Li on Zn's site in InGaZnO4 in P2/m (Ga and Zn ordered in rows, charge +1, spin 1, about C1 symmetry, nucleus: O with 1 Li at 1.95 Å and 3 In at 2.14 to 2.16 Å, 2.83 Å from the atom with the most spin) was studied in DD-PBE0 on HSE06 geometries, where its isotropic ¹⁷O hyperfine coupling a equals -5.29 MHz, its axial ¹⁷O hyperfine coupling b (A∥ = a + 2b) equals 3.30 MHz, its quadrupole coupling eQVzz/h of ¹⁷O equals 2.09 MHz and its net spin on the atom (in its Voronoi cell) equals 0.072 electrons.